PET-OMat-S (machine-learned potential) gives tetragonal Sr2Ag2NiO2Se2 (space group I4/mmm, tetragonal) a shear modulus (VRH average) of 33.93 GPa, a Young's modulus E in the Hill approximation of 87.10 GPa, an elastic modulus C11 of 126.2 GPa, an elastic modulus C12 of 66.76 GPa, an elastic modulus C13 of 44.01 GPa and an elastic modulus C33 of 74.61 GPa.
PET-MAD-S 1.6 (machine-learned potential) gives tetragonal Hf2ZnIn intermetallic (space group P4/mmm, tetragonal) a shear modulus (VRH average) of 46.91 GPa, a Young's modulus E in the Hill approximation of 121.4 GPa, an elastic modulus C11 of 157.9 GPa, an elastic modulus C12 of 61.44 GPa, an elastic modulus C13 of 78.98 GPa and an elastic modulus C33 of 130.6 GPa.
PBEsol gives trigonal HfNbV2N4 (hafnium niobium vanadium nitride) (space group P3m1, trigonal) a shear modulus (VRH average) of 182.3 GPa, a Young's modulus E in the Hill approximation of 458.9 GPa, an elastic modulus C11 of 574.3 GPa, an elastic modulus C12 of 179.6 GPa, an elastic modulus C13 of 171.6 GPa and an elastic modulus C33 of 659.6 GPa.
PBEsol gives rhombohedral BiAlF6 (bismuth aluminum fluoride) (space group R-3, rhombohedral) a shear modulus (VRH average) of 21.79 GPa, a Young's modulus E in the Hill approximation of 42.55 GPa, an elastic modulus C11 of 37.99 GPa, an elastic modulus C12 of -17.13 GPa and an elastic modulus C13 of 12.57 GPa.
PET-OMat-S (machine-learned potential) predicts that tetragonal SrLaNi2N2 (strontium lanthanum nickel nitride) (space group P-4m2, tetragonal) has a shear modulus (VRH average) of 40.02 GPa, a Young's modulus E in the Hill approximation of 106.1 GPa, an elastic modulus C11 of 210.4 GPa, an elastic modulus C12 of 58.99 GPa, an elastic modulus C13 of 61.54 GPa and an elastic modulus C33 of 142.4 GPa.
PET-OMAD-S (machine-learned potential) predicts that rhombohedral barium metatitanate (space group R3m, rhombohedral) (at 4 GPa) has a shear modulus (VRH average) of 68.64 GPa, a Young's modulus E in the Hill approximation of 176.5 GPa, an elastic modulus C11 of 288.8 GPa, an elastic modulus C12 of 88.12 GPa, an elastic modulus C13 of 52.27 GPa and an elastic modulus C33 of 275.4 GPa. When BaTiO3 (P4mm) at ambient pressure is measured, the shear modulus is 37 GPa (298 K) and the Young's modulus is 110 GPa (ceramic, poled).
SevenNet-0+D3(BJ) (machine-learned potential) gives monoclinic InAl2As2P (space group Pm, monoclinic) a shear modulus (VRH average) of 28.62 GPa, a Young's modulus E in the Hill approximation of 75.66 GPa, a polycrystalline Poisson's ratio ν (Hill average) of 0.322, an empirically estimated Vickers hardness of 4.322 GPa, a polycrystalline longitudinal sound velocity of 5.150 km/s and a transverse elastic wave velocity in the polycrystal of 2.641 km/s.
PET-OMat-S (machine-learned potential) predicts that Al4SbAs3 (space group Pm-3m) has a shear modulus (VRH average) of 28.18 GPa, a Young's modulus E in the Hill approximation of 74.90 GPa, a largest normal-mode wavenumber at the simulation cell's Brillouin-zone center of 288.2 cm-1, a polycrystalline Poisson's ratio ν (Hill average) of 0.329, a polycrystalline longitudinal sound velocity of 4.862 km/s and a transverse elastic wave velocity in the polycrystal of 2.453 km/s.
HISS predicts that B4N2PAs (space group P3m1) has a shear modulus (VRH average) of 190.4 GPa, a Young's modulus E in the Hill approximation of 448.3 GPa, an elastic modulus C11 of 466.4 GPa, an elastic modulus C12 of 118.7 GPa, an elastic modulus C13 of 58.57 GPa and an elastic modulus C33 of 695.4 GPa.
PET-MAD-S 1.6+D3(BJ) (machine-learned potential) predicts that Li2CdSiSe2Te2 (space group Fmm2) has a shear modulus (VRH average) of 14.87 GPa, a Young's modulus E in the Hill approximation of 38.96 GPa, a polycrystalline Poisson's ratio ν (Hill average) of 0.310, a polycrystalline longitudinal sound velocity of 3.474 km/s, a transverse elastic wave velocity in the polycrystal of 1.823 km/s and a Debye temperature from elastic constants of 204.1 K.
PBEsol gives anti-K2NiF4-type Ca4Sb2O a shear modulus (VRH average) of 34.98 GPa, a Young's modulus E in the Hill approximation of 86.16 GPa, an elastic modulus C11 of 110.7 GPa, an elastic modulus C12 of 26.20 GPa and an elastic modulus C13 of 28.34 GPa.
PET-MAD-S 1.6 (machine-learned potential) gives cubic K2CdZnF6 (potassium cadmium zinc fluoride) (space group Fm-3m, cubic) a shear modulus (VRH average) of 28.53 GPa, a Young's modulus E in the Hill approximation of 75.80 GPa, an elastic modulus C11 of 135.6 GPa, an elastic modulus C12 of 42.69 GPa, an elastic modulus C44 of 20.35 GPa and a polycrystalline Poisson's ratio ν (Hill average) of 0.329.